Calculated properties

PBEsol on HSE06 geometries run on wurtzite AlN (P63mc), Fe on Al's site, charge -1, spin 2, about Cs symmetry, nucleus: Al with 4 N at 1.84 to 1.91 Å, 3.1 Å from the atom with the most spin, mean of 2 alike (remark: not a gapped ground state in this method; the isotropic part lacks core polarization) finished: isotropic ²⁷Al HFCC = 3.74 MHz, ²⁷Al anisotropic hyperfine constant b (A∥ = a + 2b) = 0.64 MHz
PBEsol on HSE06 geometries run on α-Al2O3 (R-3c), Ge on Al's site next to Mg on Al's site, charge +1, spin 1/2, about C1 symmetry, nucleus: Al with 6 O at 1.83 to 2.01 Å, 1.85 Å from the atom with the most spin (remark: HSE06, which gave the structure, may spread the hole too far; the isotropic part lacks core polarization) finished: isotropic ²⁷Al HFCC = -14.6 MHz, ²⁷Al anisotropic hyperfine constant b (A∥ = a + 2b) = 0.41 MHz
DD-PBE0 on HSE06 geometries run on ordered Hf0.5Zr0.5O2 (Pc), lanthanum–aluminum complex (La_Hf–Al_Hf), polar orthorhombic phase, Hf and Zr in alternate (001) planes, charge -1, spin 1/2, about C1 symmetry, nucleus: Al with 6 O at 1.88 to 2.02 Å, part of the defect, 1.88 Å from the atom with the most spin (remark: this charge is never the stable one; the isotropic part lacks core polarization) finished: isotropic ²⁷Al HFCC = -29.3 MHz, ²⁷Al anisotropic hyperfine constant b (A∥ = a + 2b) = 0.86 MHz